DFT results

## P2TeS6 (R3, No. 146)
r2SCAN results
remark: signs depend on the cell's orientation
second-harmonic generation coefficient d22: -41.4 pm/V
second-harmonic generation coefficient d33: 21.6 pm/V
second-harmonic generation coefficient d11: 2.53 pm/V
second-harmonic generation coefficient d31: 0.74 pm/V

## Tb3GaO6 (Cmc2_1, No. 36)
r2SCAN results
Tb root mean square displacement (1D RMSD) at 0 K: 0.030 Å
Ga root mean square displacement (1D RMSD) at 0 K: 0.036 Å
O root mean square displacement (1D RMSD) at 0 K: 0.054 Å

## BiAu3O6 (C2/m, No. 12), calculated at 600 K
r2SCAN results
median heat-carrier speed in the most thermally conductive direction: 1.9 km/s
τ_median of heat carriers along the axis of largest κ: 2.1 ps

## La3(TeO6)(BO3) (P63)
r2SCAN results
remark: signs depend on the cell's orientation
e14: -0.11 C/m²
e15: 0.16 C/m²
e31: -0.11 C/m²
e33: -0.17 C/m²

## AgCuAl2S4 (I-42m, No. 121), calculated at 300 K
r2SCAN results
lattice thermal conductivity: 3.4 W/m·K
lattice thermal conductivity κ_pure of isotopically pure material: 3.5 W/m·K
lattice thermal conductivity including grain-boundary scattering (100 nm grains): 2.4 W/m·K
lattice thermal diffusivity αL: 1.9 mm²/s
ρc_v: 1.84 MJ/(m³ K)
anharmonic phonon line width in % of frequency (heat-capacity-weighted average): 3.3

## PtS2 (R-3m), at 600 K
r2SCAN+rVV10 results
lattice thermal conductivity along the a axis within a single 100 nm grain: 30 W/m·K
intragrain lattice thermal conductivity along b for a grain size of 100 nm: 30 W/m·K
phonon thermal conductivity in the c direction inside one 100 nm grain: 0.70 W/m·K

## MgTaN2 (I41/amd)
r2SCAN results
Mg root mean square displacement (1D RMSD) at 0 K: 0.046 Å
Ta root mean square displacement (1D RMSD) at 0 K: 0.028 Å
N root mean square displacement (1D RMSD) at 0 K: 0.049 Å

## Li8TaO6 (P-1, No. 2)
HSE06 results
electronic part of the relative permittivity (εel): 3.29
optical index n: 1.81
optical anisotropy Δn: 0.043
sub-bandgap reflectance: 0.084
electronic polarizability: 13.4 Å³ per formula unit